{"compound": "rutile WO2", "space_group": "P42/mnm", "method": "LDA", "DOS near EF (about ±0.2 eV) [states/eV per atom]": 0.247}
{"compound": "InGa6YN8", "space_group": "P-42m", "system": "Zn substituting for Ga (site 1 of 3), 1 in 12", "method": "PBE", "lattice constant a [angstrom]": 4.687, "lattice constant c [angstrom]": 9.513, "average distance from the dopant site to its 4 nearest neighbors [angstrom]": 2.072, "ΔV/V (per-atom volumes) [%]": 0.336}
{"compound": "InGa5PAs5", "space_group": "Cm, No. 8", "system": "neutral P-on-Ga antisite (site 2 of 5), 36-atom cell", "method": "mBJ", "remark": "doubtful", "total magnetic moment per cell [μ_B]": 0.000}
{"compound": "CsCl-type LiPd", "space_group": "Pm-3m, No. 221", "system": "Pt substituting for Pd, 1 in 16", "method": "RPBE", "remark": "doubtful: it includes the strain energy of another functional's geometry", "substitution energy E_sub [eV]": -0.1}